Calculated properties

## Ga3InPSb3 (P3m1, No. 156), +2% uniaxial strain along [0001]
rVV10+SOC results
E_strained − E_unstrained: 3.335 meV atom⁻¹
applied uniaxial stress (σ > 0 for tension): 1.790 GPa

## Al2Ga2BP5 (R3m, No. 160), +1.5% biaxial strain in the (10-10) plane
r²SCAN results
E_strained − E_unstrained: 5.340 meV atom⁻¹
mean in-plane stress σ_∥ (positive = tensile): 2.997 GPa

## Ga2BP3 (P3m1, No. 156), -2.4% uniaxial strain along [0001]
r²SCAN results
E_strained − E_unstrained: 7.449 meV atom⁻¹
applied uniaxial stress (σ > 0 for tension): -5.703 GPa

## InNaRb2I4 (P2/m, No. 10), +1.5% biaxial strain in the (100) plane
PET-OMAD-S+D3(BJ) (machine-learned potential) results
E_strained − E_unstrained: 0.952 meV atom⁻¹
mean in-plane stress σ_∥ (positive = tensile): 0.246 GPa

## trigonal silver(I) dicyanamide, +4.5% shear strain between [0001] and [11-20]
TM results
E_strained − E_unstrained: 0.322 meV atom⁻¹
stress in shear: 0.175 GPa

## rutile GeO2 (P42/mnm), +3.6% shear strain between [001] and [100]
GGA-PBEsol results
E_strained − E_unstrained: 5.397 meV atom⁻¹
stress in shear: 5.086 GPa

## NaRbS (P4/nmm, No. 129), +1% uniaxial strain along [001], other dimensions held
DFT-LDA results
E_strained − E_unstrained: 0.321 meV atom⁻¹
applied uniaxial stress (σ > 0 for tension): 0.389 GPa

## Pt2AgAu (P2/m), +2% biaxial strain in the (001) plane
GGA-PBEsol results
remark: doubtful
E_strained − E_unstrained: 12.85 meV atom⁻¹

## NaZn2GaO4 (I-42m), -1% biaxial strain in the (110) plane
DFT-LDA results
E_strained − E_unstrained: 1.020 meV atom⁻¹
mean in-plane stress σ_∥ (positive = tensile): -1.355 GPa

## PtK2S2 (Immm, No. 71), +1% biaxial strain in the (010) plane
GGA-PBEsol results
E_strained − E_unstrained: 1.412 meV atom⁻¹
mean in-plane stress σ_∥ (positive = tensile): 0.951 GPa

## TaNbPt2Pd8 (C2/m), +4.5% uniaxial strain along [100]
CHGNet 0.3.0 (machine-learned potential) results
E_strained − E_unstrained: 5.320 meV atom⁻¹
applied uniaxial stress (σ > 0 for tension): 2.422 GPa

## SrMgC2O6 (R-3), +2% biaxial strain in the (0001) plane
r²SCAN results
E_strained − E_unstrained: 5.490 meV atom⁻¹
mean in-plane stress σ_∥ (positive = tensile): 3.795 GPa

## MoBa3O6 (C2/m, No. 12), +1% biaxial strain in the (010) plane
PET-MAD-S 1.6 (machine-learned potential) results
E_strained − E_unstrained: 1.692 meV atom⁻¹
mean in-plane stress σ_∥ (positive = tensile): 1.568 GPa

## CdLi2SiSe4 (I-4, No. 82), -1.6% uniaxial strain along [100]
GGA-PBEsol results
E_strained − E_unstrained: 0.508 meV atom⁻¹
applied uniaxial stress (σ > 0 for tension): -0.420 GPa

## GeC (germanium carbide) (R-3m, No. 166), -1.5% biaxial strain in the (0001) plane
GGA-PBEsol results
E_strained − E_unstrained: 8.158 meV atom⁻¹
mean in-plane stress σ_∥ (positive = tensile): -7.219 GPa

## BiAuS2 (R-3m, No. 166), +1.5% biaxial strain in the (0001) plane, other dimensions held
N12 results
E_strained − E_unstrained: 2.799 meV atom⁻¹
mean in-plane stress σ_∥ (positive = tensile): 1.224 GPa

## InGaAsSb (P3m1, No. 156), +0.75% biaxial strain in the (11-20) plane
PET-MAD-S 1.6 (machine-learned potential) results
E_strained − E_unstrained: 0.987 meV atom⁻¹
mean in-plane stress σ_∥ (positive = tensile): 0.749 GPa

## Al4MgSr (P6/mmm, No. 191), -1% uniaxial strain along [11-20]
mBEEF results
remark: doubtful: the k-mesh, or the interpolation on it, may be too coarse
E_strained − E_unstrained: 0.034 meV atom⁻¹
applied uniaxial stress (σ > 0 for tension): -0.498 GPa

## Al3B3As4Sb2 (P3m1), -1.5% biaxial strain in the (0001) plane
r²SCAN+SOC results
E_strained − E_unstrained: 5.281 meV atom⁻¹
mean in-plane stress σ_∥ (positive = tensile): -2.793 GPa

## K2HfCl2I4 (C2/m), +2.4% uniaxial strain along [001]
GGA-PBEsol results
E_strained − E_unstrained: 1.178 meV atom⁻¹
applied uniaxial stress (σ > 0 for tension): 0.417 GPa

## ZnPdLa2As2O2 (P-4m2, No. 115), +1.6% biaxial strain in the (110) plane
MACE-MPA-0 (machine-learned potential) results
E_strained − E_unstrained: 3.880 meV atom⁻¹
mean in-plane stress σ_∥ (positive = tensile): 2.062 GPa

## Al3PAsSb (P3m1, No. 156), +2.4% biaxial strain in the (11-20) plane, other dimensions held
r²SCAN results
E_strained − E_unstrained: 14.45 meV atom⁻¹
mean in-plane stress σ_∥ (positive = tensile): 3.815 GPa

## zircon-type yttrium vanadate, +1% uniaxial strain along [001]
r²SCAN results
E_strained − E_unstrained: 1.022 meV atom⁻¹
applied uniaxial stress (σ > 0 for tension): 2.567 GPa

## Bi2Sb2S3Te3 (R-3m, No. 166), +2.25% shear strain between [1-100] and [0001]
r²SCAN+D3(BJ) results
E_strained − E_unstrained: 0.914 meV atom⁻¹
stress in shear: 0.457 GPa

## CdAuNiSr (R3m, No. 160), +4.5% biaxial strain in the (11-20) plane
HSE results
remark: doubtful
E_strained − E_unstrained: 19.47 meV atom⁻¹

## B20 CoSi (P213), -1.2% uniaxial strain along [110]
HSE12s results
E_strained − E_unstrained: 1.318 meV atom⁻¹
applied uniaxial stress (σ > 0 for tension): -4.066 GPa

## In2ScYN4 (Pmm2, No. 25), -3% uniaxial strain along [001], other dimensions held
r²SCAN results
E_strained − E_unstrained: 13.74 meV atom⁻¹
applied uniaxial stress (σ > 0 for tension): -11.36 GPa

## Cd3MgTe4 (P3m1, No. 156), +1% uniaxial strain along [1-100]
MACE-MPA-0 (machine-learned potential) results
E_strained − E_unstrained: 0.371 meV atom⁻¹
applied uniaxial stress (σ > 0 for tension): 0.333 GPa

## AlB4N5 (I-4), +4.5% biaxial strain in the (001) plane, other dimensions held
GFN1-xTB (tight binding) results
E_strained − E_unstrained: 55.32 meV atom⁻¹
mean in-plane stress σ_∥ (positive = tensile): 25.99 GPa

## A-type yttrium sesquioxide (P-3m1, No. 164), +1.8% shear strain between [0001] and [11-20]
GGA-PBEsol results
E_strained − E_unstrained: 1.169 meV atom⁻¹
stress in shear: 1.569 GPa

## zinc-blende SiGe, +2.4% biaxial strain in the (111) plane
Tersoff (force field) results
E_strained − E_unstrained: 14.72 meV atom⁻¹
mean in-plane stress σ_∥ (positive = tensile): 4.451 GPa

## Al4P3As (P-4m2), +1.6% uniaxial strain along [100], other dimensions held
GGA-PBEsol results
E_strained − E_unstrained: 2.417 meV atom⁻¹
applied uniaxial stress (σ > 0 for tension): 2.328 GPa